Calculated properties

| crystal | case | method | remark | core-level Ga 2p binding-energy shift (relative to its element's mean in the defect-free film) [eV] |
|---|---|---|---|---|
| non-crystalline Ga2O3 | Ga atom (with a share of the trapped electrons; neighbours O at 1.87, 1.89 and 1.96 Å; nearest metal Ga at 2.49 Å; 1.41 Å from the defect) at an O vacancy (charge 0; the missing O was bonded to 2 Ga; nearest metals Ga at 1.4 Å, Ga at 1.6 Å, Ga at 2.7 Å, Ga at 3.6 Å and Ga at 3.6 Å) | r²SCAN ΔSCF | not checked against measurements; a learned potential made the glass | -0.09 |